{"formula": "Ba2 O9 Sn1 Sr1 Zr2", "sg": "Cmmm", "xc": "MACE-MPA-0 (machine-learned potential)", "remark": "doubtful: the cell and its end members may not have kept one structure", "alloy formation enthalpy from the Cmmm parent compounds Ba3Zr2SnO9 and Sr3Zr2SnO9 [meV atom⁻¹]": 0.744}